Calculated properties

Q: What does r2SCAN+rVV10 give for a single Cu adatom on 3% biaxially tensile-strained Al(111)?
A: The distance to the nearest Al atom (at the easiest hop's saddle) is 2.34 Å, the height above the clean surface's outermost atom (at the easiest hop's saddle) is 1.53 Å, the Bader charge (at the easiest hop's saddle) is -1.19 e and the magnitude of its Hirshfeld spin moment (at the easiest hop's saddle) is 0.00 μB.